Simulation summary

formula, space group, theory, remark, formation energy [eV per atom]
CdHgZn₂S₄, Ama2, PET-OMAD-S (machine-learned potential), -, -0.60
Ir₄AgCu, Amm2, SOGGA, doubtful: it includes the strain energy of another functional's geometry, 0.35